First-principles data

## orthorhombic NiZnSi (Imma)
PET-OMat-S (machine-learned potential) results
volume per atom: 14.3 Å3/atom